DFT results

Within PBE+U, Ca3LaVO6 [C2/c] is found to have a magnetization M of 0.18 Bohr magnetons per atom.
NaVO2 [R-3m] was studied in LDA (remark: not the ground state), where its magnetization M equals 0.49 Bohr magnetons per atom.
RuCoSnAl [P4mm] was studied in TPSS, where its magnetization M equals 0.11 Bohr magnetons per atom.
TiVO4 [Imm2] was studied in RPBE, where its magnetization M equals 0.17 Bohr magnetons per atom.
Within PBE+D3(BJ), V2S3Se [P-6m2] (P-6m2 order with 15% unlike pairs) is found to have a magnetization M of 0.25 Bohr magnetons per atom.
HfV4S5Se5 [P3m1] was studied in PBE+D3(BJ) (remark: doubtful), where its magnetization M equals 0.23 Bohr magnetons per atom.
Within PBEsol, ReRu [Pm-3m] is found to have a magnetization M of 0.16 Bohr magnetons per atom.
CoV2RuO6 [R3] (+2% isotropic strain within the (0001) plane) was studied in LDA, where its magnetization M equals 0.30 Bohr magnetons per atom.
FeCo3PtNi3 [P4mm] was studied in r2SCAN, where its magnetization M equals 1.42 Bohr magnetons per atom.
Bh CoPt [P-6m2] (under 8 GPa pressure) was studied in PBEsol, where its magnetization M equals 1.09 Bohr magnetons per atom. In experiments on CoPt (L1_0, P4/mmm) at ambient pressure, the saturation moment per atom is 0.95 μB (sample only partially ordered, neutron diffraction).
Within WC, CrVO4-type iron vanadate is found to have a magnetization M of 0.79 Bohr magnetons per atom.
Within r2SCAN, SrTi2B2O7 [R32] is found to have a magnetization M of 0.17 Bohr magnetons per atom.
Within r2SCAN, CrPS4 [C2/m] (-0.75% biaxial strain in the (001) plane) is found to have a magnetization M of 0.50 Bohr magnetons per atom.
Ta2Fe2O6F [Imma] was studied in PBE+U, where its magnetization M equals 0.00 Bohr magnetons per atom.
VSnSe4 [P-3m1] (+3.6% shear deformation between [1-100] and [0001]) was studied in r2SCAN, where its magnetization M equals 0.19 Bohr magnetons per atom.
Within PBE+U, NaCdCoF6 [P321] is found to have a magnetization M of 0.15 Bohr magnetons per atom.
Within PBEsol+U, LiCaCrF6 [P-31c] (+2.25% shear deformation between [1-100] and [0001]) is found to have a magnetization M of 0.33 Bohr magnetons per atom.
Co2AgCu3 [Pm] (at the lattice parameters of Pt2AgCu3) was studied in LDA, where its magnetization M equals 0.52 Bohr magnetons per atom.
CrMoCN [R3m] was studied in PBE, where its magnetization M equals 0.31 Bohr magnetons per atom.
WReS3Te [P3m1] was studied in PBE+D3(BJ), where its magnetization M equals 0.03 Bohr magnetons per atom.
Within PBE, CaFeSn [Imm2] is found to have a magnetization M of 0.30 Bohr magnetons per atom.
Within PBEsol, TiNbCrN3 [P-3m1] (P-3m1 order with 0% unlike pairs) is found to have a magnetization M of 0.37 Bohr magnetons per atom.
Within r2SCAN, Cs3FeNi2F9 [P63/mmc] is found to have a magnetization M of 0.00 Bohr magnetons per atom.
Sr2RuNbO6 [P4/mmm] (-3% isotropic strain within the (001) plane) was studied in PBE (remark: doubtful), where its magnetization M equals 0.07 Bohr magnetons per atom.